Computed values

* AlEt3 adsorbed on bare TiN(100), intact molecule, surface coverage 0.86 nm^-2: rev-vdW-DF2 shortest bond from adsorbate Al to surface N 1.96 Å
* AlMe2(OiPr) adsorbed on β-Si3N4(0001) with 6.0 NH2 and 6.0 NH per nm², intact molecule, surface coverage 0.67 nm^-2: r2SCAN+rVV10 shortest bond from adsorbate Al to surface N 1.99 Å, closest H···O hydrogen-bonding contact, surface N-H as donor 2.01 Å, largest-magnitude change in Al-O bond length on adsorption (signed) 0.072 Å, largest-magnitude change in Al-C bond length on adsorption (signed) 0.037 Å